| Compound | System | Method | Remark | Result |
|---|---|---|---|---|
| amorphous Ga-Zn oxide (Ga:Zn = 1:5) | O atom (bonded to 1 Ga and 2 Zn; 3.00 Å from the defect) at interstitial H (charge -1; as a hydroxyl; nearest metals Zn at 2.5 Å, Zn at 2.6 Å, Zn at 2.7 Å, Zn at 3.0 Å and Zn at 3.0 Å) | r²SCAN | such values missed their lab check; a learned potential made the glass; it may ionize in a larger cell; metals trap two of the electrons, and in HSE06 such forms are almost never as stable as charge +1 | NQCC C_Q for ¹⁷O 4.74 MHz; EFG asymmetry parameter η 0.44 |
| hydroxylated monoclinic HfO2(-111), with 2.3 terminal OH and 2.3 bridging OH per nm² | N atom (bonded to 2 C and Hf, and to Hf of the surface; one of 2 alike) of intact adsorbed Hf(NMe2)4, coverage 0.76 per nm² | PBEsol ΔSCF on r2SCAN+rVV10 geometries | not checked against measurements; at best metastable, as a reacted form is lower | N 1s XPS peak shift in binding energy, with N bonded to 2 C and one Hf in vapor-phase Hf(NMe2)4 set to zero -0.20 eV |